DFT results

Formula  Space group  Case  Method  Volume per atom [Å³ per atom]
Ta4Nb2C3  P3m1, #156  -  PET-OMat-S (machine-learned potential)  14.1
Cr8Co  I4/mmm, #139  biaxially strained by +4.5% in the (001) plane  PBEsol  11.7
GeSiO4  Cm, #8  Cm atomic arrangement with 50% mixed pairs  PBEsol  18.6
K2CdSiTe4  I-42m, #121  -  PBEsol  31.9
Lu2ZnNi2  Immm, #71  uniaxial strain ε = -4.5% along [100]  HSE06  17.5
Cu2GeS3  Cm, #8  Cm ordering  PET-MAD-S 1.6 (machine-learned potential)  18.5
Pb4STe3  R-3m, #166  R3m atomic arrangement with 25% mixed pairs  r2SCAN  32.6
CsRb2ReO4  I-4, #82  -  PET-OMat-S (machine-learned potential)  23.4